{"formula": "Bi2CdLi2Zn", "sg": "P-4m2", "xc": "r2SCAN+rVV10", "bulk modulus B [GPa]": 40}